Crystal  System  Functional  Remark  O 1s binding energy shift without final-state effects, relative to the O average in the defect-free film [eV]  Initial-state chemical shift of the O 1s XPS binding energy from the same atom's defect-free value [eV]
amorphous InGaO_x (In/Ga = 1/5)  O atom (bonded to 1 In and 2 Ga; 3.31 Å from the defect) at interstitial H (charge +1; as a hydroxyl; nearest metals Ga at 2.5 Å, Ga at 2.6 Å, In at 2.8 Å, Ga at 2.8 Å and Ga at 2.8 Å)  r²SCAN  not checked against measurements; a learned potential made the glass; includes a lasting rearrangement of the glass; without the cell's charged background, about 0.2 eV higher per unit of positive charge; with the core hole its sign may differ  0.17  -0.14
amorphous GaZnO_x (Ga/Zn = 2/1)  O atom (bonded to 2 Ga and 1 Zn; 3.84 Å from the defect) at interstitial H (charge -1; as H on metal; nearest metals Ga at 1.5 Å, Ga at 2.5 Å, Ga at 2.8 Å, Ga at 3.0 Å and Ga at 3.1 Å)  r²SCAN  not checked against measurements; a learned potential made the glass; usually not the lowest form at this charge; without the cell's charged background, about 0.2 eV higher per unit of positive charge; with the core hole its sign may differ  -0.09  0.04
amorphous form of InGaZnO4  O atom (bonded to 2 Ga and 1 Zn; 3.15 Å from the defect) at interstitial H (charge +1; as a hydroxyl; nearest metals Ga at 2.3 Å, In at 2.5 Å, Zn at 2.5 Å, In at 2.8 Å and In at 3.4 Å)  r²SCAN  not checked against measurements; a learned potential made the glass; includes a lasting rearrangement of the glass; without the cell's charged background, about 0.2 eV higher per unit of positive charge; with the core hole its sign may differ  0.40  -0.11
amorphous In-Ga-Zn oxide (In:Ga:Zn = 1:4:1)  O atom (bonded to 3 Ga; 3.14 Å from the defect) at an O vacancy (charge 0; the missing O was bonded to 3 In and 1 Ga; nearest metals Ga at 1.6 Å, In at 1.8 Å, In at 2.6 Å, In at 2.7 Å and Ga at 3.2 Å)  r²SCAN  not checked against measurements; a learned potential made the glass; with the core hole its sign may differ  0.59  0.03
a-In–Ga–Zn–O with cation ratio In:Ga:Zn = 2:3:1  O atom (bonded to 1 In and 1 Ga; 3.86 Å from the defect) at interstitial H (charge +1; as a hydroxyl; nearest metals Ga at 2.6 Å, In at 2.7 Å, In at 2.7 Å, Zn at 3.2 Å and Ga at 3.2 Å)  r²SCAN  not checked against measurements; a learned potential made the glass; includes a lasting rearrangement of the glass; without the cell's charged background, about 0.2 eV higher per unit of positive charge; with the core hole its sign may differ  -1.01  -0.01